Simulation summary

Within r²SCAN with HSE06 band edges, VPd2 on Si(001) (remark: this method failed its lab check) is found to have an electron barrier height of 0.61 eV and a hole barrier height of 0.51 eV.

Te replacing Ge or Si at the interface between Si0.75Ge0.25 and the Si(001) substrate (areal density 1.69 × 10¹⁴ cm⁻²) was studied in HSE06 (remark: the alloy is an ordered stand-in), where its segregation energy from bulk Si equals -0.05 eV, its E_seg (relative to bulk Si0.75Ge0.25) equals -0.02 eV and its partition energy ΔE_part (Si0.75Ge0.25 − Si) equals -0.03 eV.

Within r²SCAN+rVV10, Os(0001) on C-terminated WC(0001) is found to have a work of separation (WoS) of 6.42 J m⁻², a work of adhesion (capped at twice the metal surface energy) of 6.42 J m⁻², an equilibrium contact angle of 40 ° and an interlayer distance at the interface of 1.46 angstrom.

Within r2SCAN, interstitial Cl at the ZrSi2(010)/Si(001) interface (areal density 1.69 × 10¹⁴ cm⁻²) (remark: another sort of site lies lower; a lone dopant may differ; an idealized interface; this method failed its lab check) is found to have a ΔφBn, doped minus clean interface of 0.11 eV.